First-principles data

LaRhAs in I41md, (001) biaxial strain, ε = -0.75% by rVV10 => theoretical band gap 0.00 eV
SrV2O6 in C2/m, +0.8% biaxial strain in the (010) plane by DFT-HSE06 => theoretical band gap 4.08 eV
Nb2ZrTiN4 in P3m1 by DFT-HSE06 => theoretical band gap 0.00 eV
ZrTiAs in I4/mmm, at 5 GPa by DFT-HSE06 => theoretical band gap 0.00 eV